First-principles data

r2SCAN+rVV10 predicts that GaMe3 adsorbed on bare Ir(111) (coverage 0.98 per nm², intact) (remark: at best metastable, as a reacted form is lower in r2SCAN+rVV10) has a shortest adsorbate–surface H–Ir distance of 1.97 angstrom, a largest Ga-C bond length change upon adsorption of 0.043 angstrom and a largest C-H bond length change upon adsorption of 0.039 angstrom.